Calculated properties

hexagonal La₂AsSb in P6₃/mmc
functional: MACE-MPA-0 (machine-learned potential)
C44: 38.93 GPa
Poisson's ratio from the Hill-averaged bulk and shear moduli: 0.244
polycrystalline P-wave velocity: 3.934 km/s
isotropic aggregate VS: 2.289 km/s
Debye temperature ΘD from the average sound velocity: 235.8 K

Ga₄TeSeS₂, neutral Ga monovacancy (next to 1 Ga, 2 S and 1 Se) in a sheet, 32 atoms per supercell
functional: DFT (PBEsol)
vertical distance between the top and bottom atoms: 5.251 Å
mean radial shift ⟨Δr⟩ of the defect's first neighbours (negative if inward): -0.296 Å
maximum host-atom displacement: 1.307 Å

orthorhombic Bi₃Ba₄KO in Fmmm
functional: hybrid DFT (HSE06)
computed maximum gap around the Fermi energy: 1.322 eV
computed energy gap between occupied and unoccupied states: 1.322 eV

rhombohedral Ga₆AsSb₅ in R3, Si substitutional on Ga (site 4 of 4), on 1 of 12 sublattice sites
functional: hybrid DFT (HSE06)
computed maximum gap around the Fermi energy: 0.409 eV
computed energy gap between occupied and unoccupied states: 0.000 eV

CuBS2 in I-42d, Hg substituting for B, 1 in 10
functional: r2SCAN+rVV10
substitution energy E_sub: 2.14 eV

V8Ni in I4/mmm
functional: DFT (PBEsol)
B0: 204 GPa

2H-MoS2 in P63/mmc, Co substituting for Mo, 1 in 8
functional: PET-OMat-S (machine-learned potential)
remark: doubtful: it includes the strain energy of another functional's geometry
substitution energy E_sub: 3.23 eV

stannite-type SnHgCu₂S₄, Pb substitutional on Sn, on 1 of 4 sublattice sites
functional: DFT (r2SCAN)
lattice parameter a: 5.605 Å
lattice parameter c: 10.98 Å
average nearest-neighbor distance at the 4-coordinate dopant site: 2.580 Å
relative change in volume per atom: 1.032 %

tetragonal HgBeS₂ in P4̄m2
functional: vdW-DF3-opt2
computed maximum gap around the Fermi energy: 0.996 eV
computed energy gap between occupied and unoccupied states: 0.996 eV

Ga₂PdRu, film, in (110) orientation,, around 9 angstroms thick, outermost gallium swapped out for tin
functional: v2-sregTM
N(E) within ~0.2 eV of EF: 0.424 states/eV per atom

ScHfAu4 in C2/m, (010) surface, 5.3 Å film
functional: DFT (PBEsol)
computed VBM–CBM gap: 0.00 eV

Y2ZnSn in P21/m
functional: PET-OMat-S (machine-learned potential)
softest optical mode frequency at q = 0 (negative if unstable): 62.53 cm⁻¹

tetragonal IrTa(110) surface in I4₁/amd, 9.6 Å thick
functional: hybrid DFT (HSE06)
electron work function: 3.72 eV

tetragonal Ti₂TaO₆(001) surface in P4₂/mnm, 13.4 Å thick
functional: HSEsol
remark: doubtful: this k-mesh is coarse for a metal
electron work function: 3.22 eV

B2 ruthenium monoaluminide, Mo substitutional on Al, on 1 of 16 sublattice sites
functional: DFT (PBEsol)
N(E) within ~0.4 eV of EF: 0.706 states/eV per atom

orthorhombic AgLaSrS₂Te in Cmcm, neutral Te monovacancy, 36-atom supercell, elemental reference states
functional: DFT (r2SCAN)
formation energy: 2.41 eV

hexagonal RhIr₆Mo in P6̄m2, neutral B interstitial, 24-atom supercell, elemental reference states
functional: hybrid DFT (HSE06)
remark: doubtful: it includes the strain energy of another functional's geometry
formation energy: 1.12 eV

tetragonal AuCu₃La₂As₄ in P4̄m2, neutral As monovacancy (site 1 of 3), 40 atoms per supercell
functional: DFT (PBEsol)
mean radial shift ⟨Δr⟩ of the defect's first neighbours (negative if inward): -0.029 Å
maximum host-atom displacement: 0.154 Å

Cs2PbZn2S4 in C2/m, (010) surface, 6.1 Å film
functional: hybrid DFT (HSE06)
computed direct gap Eg,dir: 2.618 eV

rhombohedral NiSrF₆(112̄0) surface in R3̄m, 7.1 Å thick
functional: r2SCAN+rVV10
electron affinity: 7.28 eV

cubic GaCuRhTa(110) surface in F4̄3m, 4.3 Å thick
functional: DFT (r2SCAN)
mean distance to the closest neighbouring atom: 2.568 Å
film thickness t from the outermost nuclear positions: 2.966 Å
shortest interatomic distance d_min: 2.494 Å

orthorhombic SnPd₂SrAs in Cmme, Pb substitutional on As, on 1 of 6 sublattice sites
functional: PET-OMAD-S (machine-learned potential)
substitution energy E_sub: 0.79 eV

Tl2MoO4 in C2, V substituting for Mo, 1 in 4
functional: WC
net μ_spin per cell: 1 Bohr magnetons
maximum spin magnetic moment on a single atom: 0.323 Bohr magnetons

cubic FeAgRb₂F₆ in Fm3̄m, Hg substitutional on Ag, on 1 of 4 sublattice sites
functional: PBEsol+SOC
remark: not the ground state; doubtful
net μ_spin per cell: 18.97 Bohr magnetons